Calculated properties

amorphous 3:1:1 indium-gallium-zinc oxide, In atom (bonded to 5 O at 2.10 to 2.20 Å), quenched sample no. 3, free of defects / r²SCAN with semicore states (remark: such values missed their lab check, which had only other elements; a learned potential made the glass) / ¹¹⁵In C_Q 371 MHz
Σ5 (430)/(100)[001] asymmetric tilt grain boundary in fcc Ag / LAK + Landauer transport (remark: the same calculation in r2SCAN missed its lab check) / specific resistance (resistance × area) 0.199 fΩ m² / mean reflection coefficient for electrons arriving from the (430) grain 17.2 % / mean reflection coefficient for electrons arriving from the (100) grain 12.6 % / Landauer conductance per unit area 0.7481 ×10¹⁵ S/m²
LiIrIn2 [Fm-3m], (110) top surface, current in that plane and perpendicular to [1-10], single crystal with fully diffuse surfaces / r²SCAN + a Boltzmann size-effect model (remark: not checked against measurements; its bulk resistivity comes from a calculation that missed its lab check) / electrical resistivity at T = 295 K for a square cross-section interconnect line with 5 nm width 30.1 μΩ-cm / electrical resistivity at T = 295 K for a square cross-section interconnect line with 10 nm width 19.6 μΩ-cm / electrical resistivity at T = 295 K for a square cross-section interconnect line with 20 nm width 14.2 μΩ-cm
amorphous 1:1:2 indium-gallium-zinc oxide, Ga atom (with a share of the trapped electrons; neighbours O at 1.90, 1.93 and 2.14 Å; nearest metal Ga at 2.55 Å; 1.46 Å from the defect) at an O vacancy (charge 0; the missing O was bonded to 2 Ga and 1 Zn; nearest metals Ga at 1.5 Å, Ga at 1.8 Å, Ga at 3.2 Å, Zn at 3.3 Å and Zn at 3.4 Å) / r²SCAN (remark: not checked against measurements; a learned potential made the glass; includes a lasting rearrangement of the glass; with the core hole its sign may differ) / initial-state contribution to the Ga 1s binding energy shift from the average over Ga atoms in the defect-free film 0.38 eV / initial-state chemical shift of the Ga 1s XPS binding energy from the same atom's defect-free value 0.19 eV
gas-phase dissociative electron attachment e⁻ + Co(CO)2(NO)(CNMe) → Co(CO)2(NO) + CNMe⁻ (as loosely held pieces), CNMe: methyl isocyanide / ωB97M-V//ωB97X-D3(BJ) (remark: not checked against measurements; spin-contaminated) / thermochemical threshold at 0 K 1.63 eV
the aqueous equilibrium [Fe(NH3)3(H2O)3]²⁺ ⇌ [Fe(NH3)3(OH)(H2O)]⁺ + H2O + H⁺ / ωB97M-V/C-PCM//B3LYP-D4 with no outer waters and a literature proton hydration energy (remark: the same calculation in ωB97M-V/SMD missed its lab check) / −log K_a at 25 °C 8.2
clean Si(100)-p(2×2) with buckled dimers, surface Si atom (bonded to 3 Si, and to C of the adsorbate; 0.4 Å below the adsorbate-free surface's top heavy atom) beside intact adsorbed CF3COOH, θ = 0.85 nm⁻² / r²SCAN ΔSCF on r²SCAN+rVV10 geometries (remark: at best metastable, as a reacted form is lower) / Si 2p3/2 BE (vs. E_vac of the adsorbate-free surface, one-point calibration to experiment) 104.39 eV / Si 2p3/2 core-level shift with respect to the substrate line 0.15 eV / Si 2p3/2 CLS in the initial-state approximation, relative to the substrate peak 0.03 eV / final-state contribution to the Si 2p3/2 core-level shift relative to the substrate peak 0.12 eV
clean molybdenum (110) surface, reaction [C6H5N]H* + GaCl3 → [C6H5N]GaCl2* + HCl at a full inhibitor layer of aniline (bound by aniline → C6H6N* + ½ H2; 2.6 per nm²), surface cell area 1.54 nm² / optB88-vdW//r²SCAN+rVV10 (remark: not checked against measurements; from a constrained structure, not a true saddle; the true top may be higher) / transition-state level, with the zero of energy at the separated reactants 0.53 eV / activation barrier from the adsorbed state 2.00 eV